Simulation summary

- Ru(0001) surface with a 1/4 ML p(2×2) oxygen adlayer in hcp hollow sites, Mo atom (in C6H6Mo; bonded to 6 C, and to O and 3 Ru of the surface) of reacted Mo(C6H6)2 (split into C6H6Mo (on O and Ru) and C6H6 (with no bond to the surface)), adsorption density 0.99 nm⁻²: r²SCAN+rVV10 (remark: other products may be lower) shortest bond length Mo-C 2.30 Å, longest bond length Mo-C 2.36 Å, bond length Mo-O (to the surface) 2.08 Å, shortest bond length Mo-Ru (to the surface) 2.46 Å, longest bond length Mo-Ru (to the surface) 2.95 Å, height above the adsorbate-free surface's top heavy atom 0.9 Å
- bare Si(100) slab with p(2×2) dimer buckling, Mo atom (bonded to 6 C) of intact adsorbed Mo(CO)6, adsorption density 0.85 nm⁻²: r²SCAN+rVV10 (remark: at best metastable, as a reacted form is lower) shortest bond length Mo-C 1.94 Å, longest bond length Mo-C 2.16 Å, height above the adsorbate-free surface's top heavy atom 3.0 Å
- clean cubic TaN(100) in a distorted geometry, Mo atom (bonded to 6 C) of intact adsorbed Mo(CO)6, adsorption density 0.65 nm⁻²: r²SCAN+rVV10 (remark: the thin slab distorts; the surface is metastable, as it has a lower form) shortest bond length Mo-C 2.00 Å, longest bond length Mo-C 2.30 Å, height above the adsorbate-free surface's top heavy atom 2.3 Å
- half-monolayer (2×1) phase of O in triply coordinated sites on Mo(110), Mo atom (in C5MoO5; bonded to 5 C, and to O of the surface) of reacted Mo(CO)6 (split into C5MoO5 (on Mo and O) and CO (on Mo)), adsorption density 0.89 nm⁻²: r²SCAN+rVV10 (remark: other products may be lower) shortest bond length Mo-C 2.00 Å, longest bond length Mo-C 2.21 Å, bond length Mo-O (to the surface) 2.14 Å, height above the adsorbate-free surface's top heavy atom 1.5 Å